First-principles data

Fd-3m Si (100) covered by Fd-3m MgRh2O4 (100)
functional: r2SCAN+rVV10 with HSE06 band edges
valence band offset ΔE_v (positive if lower in Si): -0.869 eV
conduction band offset ΔE_c (positive if lower in Si): 1.13 eV

Pmn21 Cu2ZnSiS4 (010) covered by Pnma MoO3 (100)
functional: r2SCAN+rVV10 with HSE06 band edges
valence band offset ΔE_v (positive if lower in Cu2ZnSiS4): -2.86 eV
conduction band offset ΔE_c (positive if lower in Cu2ZnSiS4): -2.36 eV